Calculated properties

formula, space group, case, method, remark, result
corundum-type Ga2O3, -, "Sc incorporated on the Ga sublattice (Sc_Ga), each chemical potential set to the energy per atom of the pure element", r²SCAN with HSE06 band edges, not checked against measurements, formation energy (E_F = E_g/2) -3.99 eV; thermodynamically stable charge state at E_F = E_VBM + E_g/2 0.00 e
bare wurtzite ZnO(10-10), -, "ordered monolayer of the phosphonic acid C8H19O3P (R-PO(OH)2 → RPO3H* + H*, R = octyl, H* on a surface anion), molecules packed at 3.98 per nm², 2 to a cell", BEEF-vdW on rev-vdW-DF2 geometries, "not checked against measurements; a proton has passed between the heads, so the equation gives their average form", reaction energy per molecule relative to the uncoated surface and gas-phase molecules (negative = favorable) -3.08 eV
"Mo(110) surface reaction step Al(CH3)3(s) + MoO2F2(s) → Al(CH3)3F(s) + MoO2F(s), with (s) denoting an adsorbed surface species", -, -, optB88-vdW//rev-vdW-DF2, "the same calculation in rev-vdW-DF2 missed its lab check; only an estimate, as no saddle converged; further bonds break past the saddle", activation energy E_a (reference: reactants adsorbed separately) 0.44 eV
amorphous oxide with a metal composition of In:Ga:Zn = 2:1:1, -, "O atom (bonded to 3 In and 1 Ga; 2.72 Å from the defect) at an O vacancy (charge 0; the missing O was bonded to 1 In and 2 Ga; nearest metals Ga at 1.6 Å, Ga at 1.6 Å, In at 2.1 Å, Zn at 3.2 Å and In at 3.2 Å)", r2SCAN meta-GGA, not checked against measurements; a learned potential made the glass; with the core hole its sign may differ, initial-state chemical shift of the O 1s binding energy from its mean in the defect-free film 0.52 eV; initial-state O 1s core-level binding energy shift relative to the same atom in the defect-free structure 0.07 eV
gas-phase reaction IrCp(chd) → IrCp + chd, -, "chd: 1,3-cyclohexadiene", a collision-limit estimate on CCSD(T)//PBE0-D3(BJ), not checked against measurements, "log10(k∞,max/s⁻¹) at 200 °C -31.4; log10(k∞,max/s⁻¹) at 300 °C -22.3; log10(k∞,max/s⁻¹) at 400 °C -15.9"
(111) face of bare copper, -, "ordered monolayer of the thiol C7H8S (R-SH → RS* + ½ H2, R = benzyl), molecules packed at 3.64 per nm², 1 to a cell", BEEF-vdW on rev-vdW-DF2 geometries, not checked against measurements; without the metal adatoms that real thiolates bind, reaction energy per molecule relative to the uncoated surface and gas-phase molecules (negative = favorable) -1.06 eV
aqueous-phase scission of the silicon–germanium bond in Si(GeH3)(OH)2-GeH3 (a molecular model for SiGe) by HF, -, "3 additional explicit water molecules, 1 M etchant, associative mechanism", LC-ωPBE-D3(BJ)/SMD//B3LYP-D4, this method missed its lab check; the change with temperature is unreliable; ωB97M-V's barriers for Ge and SiGe are far above those from measured etch rates, decadic logarithm of the Eyring–Polanyi rate per bond in s⁻¹ at 80 °C with etchant at 1 mol dm⁻³ 0.7
a free-standing (101) film of 6 cation layers cut from tetragonal (P42/nmc) HfO2, -, "indexed on a 3.6 × 3.6 × 5.2 Å cell, 1×2 cell, bare, doped with 2 La for Hf and 1 O vacancy per 89 Å² cell, dopants in the outermost cation layer", PBEsol on r²SCAN+rVV10 geometries, not checked against measurements; the doped film is only metastable, "solution energy (hexagonal La2O3 consumed, monoclinic HfO2 formed) -1.629 eV per La; ΔE_vac(doped) − ΔE_vac(undoped) with ΔE_vac taken as dopant-side face minus far face -0.59 eV"
C-type Dy2O3, -, "In on Dy's site, on the 8a site with 6 O neighbours at a mean 2.28 Å", DD-RSH-CAM, this charge state isn't settled, "distance between In and its nearest neighbor O in the -2 charge state 2.53 angstrom; Δr(In) from the lattice site, q = -2 0.42 angstrom"
"La,Ta-codoped polar orthorhombic ZrO2 (Pca2₁) with 3.12% La and 3.12% Ta on the cation sites", -, "fully relaxed (zero stress), one Zr30LaTaO64 SQS realization, single ferroelectric domain, Voigt axes 1 ∥ long lattice vector and 3 ∥ P counted from fluorite", DFT (PBEsol), not checked against measurements, piezoelectric stress coefficient e33 -1.69 C m⁻²; piezoelectric stress coefficient e31 -1.78 C m⁻²; piezoelectric stress coefficient e32 -1.78 C m⁻²; piezoelectric stress coefficient e15 -0.26 C m⁻²; piezoelectric stress coefficient e24 0.82 C m⁻²
"Sn-doped m-ZrO2 (P21/c), 25 cat% Sn", -, "σ = 0, single SQS configuration, Zr24Sn8O64", r2SCAN meta-GGA, not checked against measurements, average high-frequency dielectric constant ε_∞ 4.71
hydroxylated h-La2O3(0001) with 10.0 OH/nm², -, "reaction O-H* + SiMe3(NMe2) → O-SiMe3* + HNMe2 (first ligand exchange), 1.20 nm² surface cell", rev-vdW-DF2//r²SCAN+rVV10, not checked against measurements, "E_ads before reaction (negative = bound) -0.68 eV; reaction energy ΔE, separated reactants → separated products -0.99 eV; reaction energy ΔE, separated reactants → adsorbed products (before desorption) -1.61 eV; desorption energy of the gaseous product 0.62 eV"
wurtzite AlN, No. 186, "Fe incorporated on the Al sublattice (Fe_Al), lowest-energy configuration for each charge state", HSE06 hybrid DFT, not checked against measurements, "lowest principal elastic dipole moment at charge -1 and E_F = E_v (positive sign: defect expands the lattice) 0.5 eV; elastic dipole tensor, middle principal component, q = -1, E_F at VBM, positive if the defect expands the lattice 10.6 eV; largest principal value of the elastic dipole tensor in charge state -1 with the Fermi level at the VBM (positive for lattice expansion) 10.6 eV"
an O vacancy in amorphous InGaZnO4 of low density (5.24 g/cm³), -, 168-atom sample no. 5, HISS, a learned potential made the glass; not checked against measurements; corrected for the glass's own relaxation, "(+2/0) charge transition level below the conduction band minimum, between the most stable site of each charge state 0.13 eV"
gaseous ZrCl3(NEt2), -, name: trichloro(diethylamido)zirconium, ωB97M-V//ωB97X-D3(BJ), -, Zr 4d character of the excess-electron orbital in the relaxed anion 74 %; Cl 3p character of the excess-electron orbital in the relaxed anion 10 %; Zr 5s character of the excess-electron orbital in the relaxed anion 8 %; contribution from outside the free atoms' occupied shells to the extra electron's orbital in the optimised anion 5 %; root-mean-square (RMS) radius of the orbital occupied by the extra electron in the geometry-optimized anion 1.7 angstrom
product complex of the gas-phase ligand exchange Rh(acac)(cod) + Al(CH3)3 → Rh(CH3)(cod) + Al(acac)(CH3)2, -, "singlet; acac: acetylacetonate, cod: 1,5-cyclooctadiene", ωB97M-V//ωB97X-D3(BJ), not checked against measurements, enthalpy at 298 K with respect to the infinitely separated reactants -161.3 kJ/mol